Simulation summary

Q: What does HSE06 hybrid DFT give for GaB4Sb3P2 (No. 160) (remark: doubtful: it includes the strain energy of another functional's geometry)?
A: The ΔE_f is 0.17 eV per atom.